With r2SCAN, we obtain for Mg<sub>2</sub>UO<sub>2</sub>(PO<sub>4</sub>)<sub>2</sub> (space group C2/m, #12) an O 2p orbital occupancy per atom of 4.9 and an O 2p-band center vs. VBM (occupied states) of -2.61 eV.